Simulation summary

We ran rev-vdW-DF2 on Cu_Si in TiSi(210) (top surface layer, Si/Ti-terminated) (b shortest, a longest axis (b < c < a)) and found that its height of Cu above the clean surface's top atoms is -0.06 Å, its displacement of Cu from the lattice site is 0.06 Å, its distance from Cu to the nearest Si is 2.35 Å, its distance from Cu to the nearest Ti is 2.58 Å, its Bader charge of Cu is -0.90 e and its largest displacement of a host atom is 0.06 Å.